According to PBEsol, CdSiAs2 (space group R3m) has a density of states N(E) averaged over approximately EF ± 0.2 eV of 0.299 states/eV per atom.
According to PBE+D3, the (110) surface of LiAg2Cd (space group Fm-3m) (4.7 Å film) (remark: doubtful) has a density of states N(E) averaged over approximately EF ± 0.2 eV of 0.382 states/eV per atom.
At the PBE level, a (010) film of TiGe2 (about 11 Å thick, with Si for the outermost Ge) shows a density of states N(E) averaged over approximately EF ± 0.2 eV of 0.523 states/eV per atom.
At the PBEsol level, a film with its surfaces parallel to the (11-20) planes of yttrium diboride (about 12 Å thick) shows a density of states N(E) averaged over approximately EF ± 0.2 eV of 0.372 states/eV per atom.
According to LDA, WSiC2 (space group P63mc) has a density of states N(E) averaged over approximately EF ± 0.2 eV of 0.475 states/eV per atom.
According to LDA, Au2AgSn(11-20) (space group No. 187) (4.2 Å film) has a density of states N(E) averaged over approximately EF ± 0.2 eV of 0.437 states/eV per atom.
According to PBEsol, LuReNiAl (space group No. 216) has a density of states N(E) averaged over approximately EF ± 0.2 eV of 0.803 states/eV per atom and an avg. Fermi velocity vF of 3.963 10⁵ m/s.
According to PBEsol, ζ-diiron nitride(001) (9.5 Å film) has a density of states N(E) averaged over approximately EF ± 0.2 eV of 0.974 states/eV per atom, a DOS spin polarization near EF of -46.19 % and a maximum site-projected spin moment of 2.451 μB.
According to PBEsol, VNbO4(100) (space group No. 113) (9.4 Å film) has a density of states N(E) averaged over approximately EF ± 0.2 eV of 0.420 states/eV per atom, a DOS spin polarization near EF of 92.84 % and a maximum site-projected spin moment of 1.344 μB.
According to PBEsol, α-NbPd3(100) (7.8 Å film) has a density of states N(E) averaged over approximately EF ± 0.2 eV of 0.920 states/eV per atom.
According to LDA, MoCu2Al(110) (space group No. 123) (3.9 Å film) has a density of states N(E) averaged over approximately EF ± 0.2 eV of 0.608 states/eV per atom.
According to PBEsol, ZrMoN2(11-20) (space group No. 187) (5.9 Å film) has a density of states N(E) averaged over approximately EF ± 0.2 eV of 0.678 states/eV per atom.
At the PBEsol level, WNi(110) (space group No. 123) (11.3 Å film) shows a density of states N(E) averaged over approximately EF ± 0.2 eV of 0.918 states/eV per atom.
According to PBEsol, CaCoNiAs2(100) (space group No. 119) (6.0 Å film) has a density of states N(E) averaged over approximately EF ± 0.2 eV of 0.691 states/eV per atom.
According to r2SCAN+rVV10, a 2D sheet of MnFeP2S6 (space group No. 5) (1 layer) has a density of states N(E) averaged over approximately EF ± 0.2 eV of 0.414 states/eV per atom, a DOS spin polarization near EF of -89.16 % and a maximum site-projected spin moment of 4.335 μB.
According to PBE, Nb2CN(10-10) (space group No. 166) (3.6 Å film) has a density of states N(E) averaged over approximately EF ± 0.2 eV of 0.480 states/eV per atom.
According to LDA, metallic silver(001) (space group No. 225) (16.0 Å film) has a density of states N(E) averaged over approximately EF ± 0.2 eV of 0.253 states/eV per atom.
According to PBE, GaSb (space group I-4m2) has a density of states N(E) averaged over approximately EF ± 0.2 eV of 0.399 states/eV per atom and an avg. Fermi velocity vF of 11.96 10⁵ m/s.
According to PBE, Ag2CuAl(11-20) (space group No. 156) (8.5 Å film) (remark: doubtful) has a density of states N(E) averaged over approximately EF ± 0.2 eV of 0.241 states/eV per atom.
According to LDA, the (110) surface of TiTaC2 (space group P4/mmm) (6.6 Å film) has a density of states N(E) averaged over approximately EF ± 0.2 eV of 0.276 states/eV per atom.
According to optB88-vdW, a 2D sheet of aluminium antimonide (space group No. 166) (2 layers) has a density of states N(E) averaged over approximately EF ± 0.2 eV of 0.450 states/eV per atom.
According to LDA, L10 PdZn(101) (8.9 Å film) (remark: doubtful) has a density of states N(E) averaged over approximately EF ± 0.2 eV of 0.305 states/eV per atom.
According to PBEsol, TiGeSi(010) (space group No. 43) (6.5 Å film) has a density of states N(E) averaged over approximately EF ± 0.2 eV of 0.997 states/eV per atom.
At the PBE+D3 level, a 2D sheet of CuSnO2 (space group No. 99) (3 layers) (remark: doubtful) shows a density of states N(E) averaged over approximately EF ± 0.2 eV of 0.273 states/eV per atom.
According to PBEsol, TaNbC2 (space group No. 166) has a density of states N(E) averaged over approximately EF ± 0.2 eV of 0.334 states/eV per atom and an avg. Fermi velocity vF of 7.442 10⁵ m/s.
According to PBEsol, TaNbCN(100) (space group No. 25) (7.8 Å film) has a density of states N(E) averaged over approximately EF ± 0.2 eV of 0.486 states/eV per atom.
At the PBE level, the (010) surface of TaW2 (space group Fmmm) (11.5 Å film) shows a density of states N(E) averaged over approximately EF ± 0.2 eV of 0.668 states/eV per atom.
At the PBEsol level, WMn(010) (space group No. 65) (8.6 Å film) shows a density of states N(E) averaged over approximately EF ± 0.2 eV of 1.004 states/eV per atom, a DOS spin polarization near EF of 18.94 % and a maximum site-projected spin moment of 1.911 μB.
At the PBE level, Pd2GeSi (space group No. 31) shows a density of states N(E) averaged over approximately EF ± 0.2 eV of 0.244 states/eV per atom.
At the r2SCAN+rVV10 level, RuCoNiGe6 (space group No. 44) shows a density of states N(E) averaged over approximately EF ± 0.2 eV of 0.398 states/eV per atom.
At the PBE+D3 level, the (001) surface of Au (space group Fm-3m) (6.1 Å film) shows a density of states N(E) averaged over approximately EF ± 0.2 eV of 0.253 states/eV per atom.
At the r2SCAN+SOC level, the (100) surface of HfZrCu (space group I4mm) (6.3 Å film) shows a density of states N(E) averaged over approximately EF ± 0.2 eV of 1.098 states/eV per atom.